Simulation summary

crystal & space group & case & theory & remark & enthalpy of formation [eV atom⁻¹] \\
\hline
LuLaTe$_6$ & Amm2 & sheet, 1-layer & vdW-DF-C09 & doubtful: it includes the strain energy of another functional's geometry & -0.87 \\
Sn$_4$SSe$_7$ & Pm & - & PET-OMAD-S+D3(BJ) (machine-learned potential) & - & -0.39 \\
SnGeSi$_{10}$ & Cm & - & PET-OMAD-S (machine-learned potential) & - & 0.04 \\
HfSSe & P2$_1$/m & - & r2SCAN+D3(BJ) & - & -1.73 \\
Ti$_2$Mo$_5$ & C2/m & - & MACE-MPA-0 (machine-learned potential) & - & -0.12 \\
RuRhCoAl3 & Amm2 & - & LDA & doubtful: it includes the strain energy of another functional's geometry & -0.83 \\
W$_4$S$_3$Se$_2$Te$_3$ & Pm & - & LDA & doubtful: it includes the strain energy of another functional's geometry & -0.47 \\
Nb$_2$CO & R$\bar{3}$m & - & MACE-MPA-0 (machine-learned potential) & - & -1.23 \\
Pd3PtGe4 & Pm & - & LDA & - & -0.53 \\
InGaPAs & R3m & - & PBE & - & -0.29 \\
Cs8BaPbBr12 & R-3 & - & PBE & - & -1.84 \\
TaNbSe3 & P21/m & - & PBE & - & -0.80 \\